Computed values

Calculations on an O atom (of a hydroxyl; neighbours Zn at 2.00 Å (which has 4 O), In at 2.21 Å (5 O), In at 2.27 Å (6 O); H at 0.971 Å; 0.97 Å from the defect) at interstitial H (charge +1; as a hydroxyl; nearest metals Zn at 2.2 Å, Ga at 2.5 Å, In at 2.6 Å, In at 2.9 Å and In at 2.9 Å) in amorphous 3:1:2 indium-gallium-zinc oxide with r2SCAN ΔSCF (remark: a learned potential made the glass; without the cell's charged background, about 0.2 eV higher per unit of positive charge) yield an O 1s binding energy relative to the average for oxygen in the defect-free film of 1.67 eV. With HSE06 ΔSCF on r2SCAN+rVV10 geometries, we obtain for an O atom (in CH4AlO; bonded to H and Al; accepting an H bond from O) of the adsorbed product of the step O-AlMe2* + H2O → O-AlMe(OH)* + CH4 (earlier: AlMe3 monomer binds at O-H and loses Me as CH4) on a-InGaZnO₄ with OH coverage of 6.9 nm⁻² (coverage 0.86 × 10¹⁴ cm⁻²) (remark: not checked against measurements; one small patch, and a learned potential made the glass; the surface is metastable, as it has a lower form; the product may have lower forms) an O 1s core-level shift with respect to O bound to 2 H atoms in gaseous H₂O of -4.29 eV. With HSE06 ΔSCF, we obtain for an O atom (bonded to 1 Si at 1.63 Å and 2 Hf at 2.13 to 2.20 Å; 4.6 Å from the defect's centre; 1.0 Å into the amorphous HfO2 from the interface) at an O vacancy (charge -1; spin moment 1 μB; 3.1 Å into the amorphous SiO2 from the interface) in a stack of a-HfO₂ on a-SiO₂ (remark: atoms' shifts narrowly missed their lab check; one small model of the interface; the mean of any spin-split line) a ΔBE(O 1s) vs. the interior mean of defect-free amorphous HfO₂ of 0.57 eV. Calculations on an O atom (bonded to 4 Al at 1.81 to 2.11 Å; 3.9 Å into the amorphous Al2O3 from the interface) in a stack of a-HfO₂ on a-Al₂O₃ with HSE06 ΔSCF (remark: atoms' shifts narrowly missed their lab check; one small model of the interface; the band offset between the layers probably has the wrong sign) yield a ΔE_B(O 1s) referenced to the average line position inside the a-HfO₂ layer of 1.39 eV.